CuNi3Pt4 [#123], +3% uniaxial strain along [001], other dimensions held by PET-OMat-S (machine-learned potential) → energy relative to the unstrained cell 8.889 meV/atom, uniaxial stress, positive in tension 6.861 GPa
K2NiF4-type barium orthostannate, +2% uniaxial strain along [110], other dimensions held by PET-OMAD-S (machine-learned potential) → energy relative to the unstrained cell 3.456 meV/atom, uniaxial stress, positive in tension 3.304 GPa
Cd5Hg2STe6 [#8], +2.4% biaxial strain in the (001) plane by DFT (r2SCAN) → energy relative to the unstrained cell 5.729 meV/atom, mean in-plane stress, positive in tension 1.176 GPa
Ca8Co [#225], +1.5% uniaxial strain along [110] by GAM → energy relative to the unstrained cell 0.618 meV/atom, uniaxial stress, positive in tension 0.406 GPa
Pb9S21Sb8 [#15], +2.25% shear strain between [100] and [010] by PET-OMat-S (machine-learned potential) → energy relative to the unstrained cell 0.756 meV/atom, shear stress 0.382 GPa
Cu3MnZn4 [#123], +0.75% biaxial strain in the (100) plane by DFT (r2SCAN) (remark: doubtful) → energy relative to the unstrained cell 0.683 meV/atom, mean in-plane stress, positive in tension 1.228 GPa
CaCd2P2 [#164], +2% biaxial strain in the (0001) plane by DFT (PBEsol) → energy relative to the unstrained cell 7.107 meV/atom, mean in-plane stress, positive in tension 2.717 GPa
Hf4S3Se7Sn [#156], +1.6% uniaxial strain along [1-100] by rev-vdW-DF2 → energy relative to the unstrained cell 2.099 meV/atom, uniaxial stress, positive in tension 1.784 GPa
Ge5SiSn6 [#156], -1.6% biaxial strain in the (0001) plane by DFT (PBEsol) (remark: doubtful) → energy relative to the unstrained cell 4.622 meV/atom
Te4Ti3 [#148], -2% biaxial strain in the (0001) plane by HISS+SOC → energy relative to the unstrained cell 3.196 meV/atom, mean in-plane stress, positive in tension -0.900 GPa
GaO6Y3 [#36], +2.4% uniaxial strain along [100] by PET-MAD-S 1.6+D3(BJ) (machine-learned potential) → energy relative to the unstrained cell 5.062 meV/atom, uniaxial stress, positive in tension 5.131 GPa
ScRhPtSn [I-4m2], +4.5% biaxial strain in the (110) plane, other dimensions held by PET-OMAD-S (machine-learned potential) → energy relative to the unstrained cell 68.22 meV/atom, mean in-plane stress, positive in tension 13.18 GPa